DFT results

Within rev-vdW-DF2, CH3CH2I on Ru(0001) with 1.9 chd nm⁻² preadsorbed (1.59 nm² cell, chd: 1,3-cyclohexadiene) (remark: this method missed its lab check on clean surfaces) is found to have an adsorption energy ΔE_ads (exothermic negative) of -1.25 eV.
SiHMe3 adsorbed on bare rutile SnO2(110) (molecular adsorbate, areal density 0.78 nm⁻²) was studied in rev-vdW-DF2//r2SCAN+rVV10 (remark: not checked against measurements; depends on the slab's thickness; at best metastable, as a reacted form is lower in r2SCAN+rVV10), where its adsorbate binding energy Eb (more negative = stronger binding) equals -1.10 eV.
Ru(CO)4 on Al-terminated RuAl(100) with a preadsorbed CH3CH(CH2)CH3 density of 1.9 × 10¹⁴ cm⁻² (surface cell area 1.07 nm²) was studied in r2SCAN+rVV10//rev-vdW-DF2 (remark: the same calculation in rev-vdW-DF2 missed its lab check on clean surfaces; an adsorbed state may be short-lived; it may split as it lands), where its adsorption energy ΔE_ads (exothermic negative) equals -3.26 eV and its change in adsorption energy relative to the clean surface (positive = weaker binding) equals -0.12 eV.
acetylacetone (enol) adsorbed on GaAs(100)-(2×2), ending in As-S pairs (molecular adsorbate, areal density 0.78 nm⁻²) was studied in rev-vdW-DF2//r2SCAN+rVV10 (remark: not checked against measurements), where its adsorbate binding energy Eb (more negative = stronger binding) equals -0.72 eV.
Within r2SCAN+rVV10//rev-vdW-DF2, the SiH4 adsorbate on the NiSi(111) slab with mixed Ni–Si termination and a pre-existing adlayer of 2.6 PF3 units per nm² (surface cell area 1.16 nm²) (remark: the same calculation in rev-vdW-DF2 missed its lab check on clean surfaces) is found to have an adsorption energy ΔE_ads (exothermic negative) of -0.33 eV and a change in adsorption energy relative to the clean surface (positive = weaker binding) of -0.05 eV.
adsorption structure of CF4 on bare, non-hydroxylated m-HfO2(001) (molecular adsorbate, areal density 0.95 nm⁻²) was studied in RPBE-D3//r2SCAN+rVV10 (remark: not checked against measurements; the surface is metastable, as it has a lower form), where its adsorbate binding energy Eb (more negative = stronger binding) equals -0.05 eV.
MoOCl4 on the (110) surface of molybdenum precovered with 14.3 aluminum atoms per nm² (surface cell area 1.12 nm²) was studied in RPBE//rev-vdW-DF2 (remark: the same calculation in rev-vdW-DF2 missed its lab check on clean surfaces; it may split as it lands), where its adsorption energy ΔE_ads (exothermic negative) equals -2.54 eV.
(benzene)(1,3-cyclohexadiene)ruthenium adsorbed on bare θ-TaN(0001), ending in Ta (molecular adsorbate, areal density 1.12 nm⁻²) was studied in rev-vdW-DF2 (remark: the same calculation in r2SCAN+rVV10 missed its lab check; partly dissociated, with a bond stretched by over 18%; the surface is metastable, as it has a lower form), where its adsorbate binding energy Eb (more negative = stronger binding) equals -5.61 eV.
Within HSE06-D3//r2SCAN+rVV10, Hf(NEtMe)4 adsorbed on fluorinated bixbyite In2O3(111), with 3.4 bridging F per nm² (coverage 0.56 per nm², intact) (remark: not checked against measurements; a bond of the surface opens) is found to have an adsorbate binding energy Eb (more negative = stronger binding) of -2.94 eV.
CH3OH adsorbed on CO-precovered Ir(111) with 7.8 CO per nm² (surface cell area 1.03 nm²) was studied in RPBE//rev-vdW-DF2 (remark: the same calculation in rev-vdW-DF2 missed its lab check on clean surfaces; the layer rearranges into a higher form than its reference, and a lower one may exist), where its adsorption energy ΔE_ads (exothermic negative) equals 0.67 eV and its change in adsorption energy relative to the clean surface (positive = weaker binding) equals 0.71 eV.
GaMe3 adsorbed on AlN(10-10), with one F on each top Al and one H on each top N (coverage 1.08 per nm², intact) was studied in HSE06-D3//r2SCAN+rVV10 (remark: not checked against measurements), where its adsorbate binding energy Eb (more negative = stronger binding) equals -0.77 eV.
AlF3 adsorbed on Al-terminated Ni2Al3(10-11) was studied in rev-vdW-DF2 (remark: this method missed its lab check), where its adsorption energy ΔE_ads (exothermic negative) equals -2.58 eV and its reaction energy of formation from solid aluminum, gaseous HF and gaseous H2 equals -6.30 eV.
CO adsorbed on the Si-terminated NiSi2(111) surface pre-covered by 15.6 Ni nm⁻² (surface cell area 1.15 nm²) was studied in r2SCAN+rVV10//rev-vdW-DF2 (remark: the same calculation in rev-vdW-DF2 missed its lab check on clean surfaces), where its adsorption energy ΔE_ads (exothermic negative) equals -1.84 eV and its change in adsorption energy relative to the clean surface (positive = weaker binding) equals -1.53 eV.
NH2 on an otherwise clean Nb(110) surface (molecular adsorbate, areal density 0.81 nm⁻²) was studied in vdW-DF2 (remark: the same calculation in r2SCAN+rVV10 missed its lab check), where its adsorbate binding energy Eb (more negative = stronger binding) equals -3.43 eV.
Within HSE06-D3//r2SCAN+rVV10, SiMe4 adsorbed on a free monolayer of WSe2 (molecular adsorbate, areal density 0.66 nm⁻²) (remark: not checked against measurements) is found to have an adsorbate binding energy Eb (more negative = stronger binding) of -0.58 eV.
Within RPBE//rev-vdW-DF2, HCOOH adsorbed on Rh(211) precovered with 1.7 (EtCp) per nm² (1.78 nm² cell) (remark: the same calculation in rev-vdW-DF2 missed its lab check on clean surfaces) is found to have an adsorption energy ΔE_ads (exothermic negative) of -0.25 eV.